Simulation summary

crystal & space group & case & method & remark & energy of formation [eV] \\
\hline
Y$_{2}$Ga$_{3}$Al$_{3}$ & R-3m & neutral Y antisite on the Ga site (YGa), pure-element reservoirs, 32-atom supercell & PET-OMAD-S (machine-learned potential) & - & 0.2 \\
Mo6PtAg & Pm-3 & neutral Pt vacancy, 32-atom cell, from the pure elements & r²SCAN & - & 3.7 \\
LaYCo$_{2}$ & Amm2 & neutral Y antisite on the La site (YLa), pure-element reservoirs, 28-atom supercell & r²SCAN & - & -0.4 \\
double perovskite Ca$_{2}$FeOsO$_{6}$ & - & neutral Ca antisite on the Fe site (CaFe), pure-element reservoirs, 40-atom supercell & r²SCAN+rVV10 & - & -2.3 \\
Mg$_{2}$In$_{9}$Sn & P4/mmm & neutral In vacancy (VIn) (site 4 of 4), pure-element reservoirs, 24-atom supercell & PET-MAD-S 1.6 (machine-learned potential) & - & 0.3 \\
Ca$_{3}$Pt$_{4}$Si$_{2}$ & C2/m & neutral Pt vacancy (VPt) (3-fold site), pure-element reservoirs, 27-atom supercell & MACE-MPA-0 (machine-learned potential) & doubtful: it relaxed to a cell whose proportions differ from the given one's by over 8% & 2.3 \\
Se & P2$_{1}$2$_{1}$2$_{1}$ & neutral Se interstitial (Se$_\text{i}$), pure-element reservoirs, 32-atom supercell & PET-MAD-S 1.6+D3(BJ) (machine-learned potential) & - & 0.1 \\
Y3Fe4Ga4 & I-42m & neutral Ga-on-Fe antisite, 33-atom cell, from the pure elements & HSE06 & doubtful: it includes the strain energy of another functional's geometry & -1.2 \\
La2MnPt9 & P4/mmm & neutral Pt vacancy (site 3 of 4), 24-atom cell, from the pure elements & WC & doubtful: it includes the strain energy of another functional's geometry & 1.3 \\
Ca$_{3}$Ga$_{3}$Si & P-1 & neutral Ga vacancy (VGa) (next to 2 Ga), pure-element reservoirs, 28-atom supercell & r²SCAN & - & 1.5 \\
Ti$_{5}$Al$_{2}$CN$_{2}$ & R-3m & neutral Ti vacancy (VTi) (next to 3 N), pure-element reservoirs, 40-atom supercell & PET-OMat-S (machine-learned potential) & - & 3.2 \\
Pt$_{4}$Ni$_{3}$Ga & C2/m & neutral Ga vacancy (VGa), pure-element reservoirs, 32-atom supercell & PBEsol & - & 2.9 \\